PBE predicts that PtCs2Cl3Br3 (space group R3m) has an average high-frequency dielectric constant of 3.184.

PBE gives MgCaF4 (space group I41md) an average high-frequency dielectric constant of 2.060, a static refractive index n(0) averaged over directions of 1.435 and a birefringence n∥ − n⊥ relative to the optic axis of 0.025.

PBEsol gives InGaO3 (space group R32) an average high-frequency dielectric constant of 4.804 and a static refractive index n(0) averaged over directions of 2.192.

PBE predicts that scheelite-type YVO4 (space group I41/a) has an average high-frequency dielectric constant of 4.967, a static refractive index n(0) averaged over directions of 2.229 and a birefringence n∥ − n⊥ relative to the optic axis of -0.108. Measurements on YVO4 (I41/amd) find a size of the birefringence of 0.2225 (single crystal, at 633 nm, 298 K). Measurements on YVO4 (zircon type, I41/amd) find a refractive index of 1.98 (at 589 nm, synthetic).